DFT results

formula, symmetry, case, theory, remark, "initial-state EB(defective) − EB(pristine) for Sb 3d, averaged over 4 atoms 2.5 Å from the defect center [eV]", "initial-state EB(defective) − EB(pristine) for Ga 2p, averaged over 12 atoms 4.3 Å from the defect center [eV]"
zinc-blende GaSb, No. 216, "substitutional Be impurity at the Ga site, charge state -1", r2SCAN, "such values missed their lab check, which had only other elements; one k-point can split like atoms by about 0.3 eV", -0.39, -0.20